Simulation summary

With HSE06 hybrid DFT, we obtain for KLi5F6 (space group C2/m) a mean separation ⟨d⟩ between potassium and its 6 closest neighbors of 2.472 Å and a mean separation ⟨d⟩ between lithium and its 6 closest neighbors of 2.139 Å.
Calculations on Cs2K2H3Br (space group Pmmm) with r2SCAN meta-GGA yield a mean separation ⟨d⟩ between potassium and its 6 closest neighbors of 3.232 Å.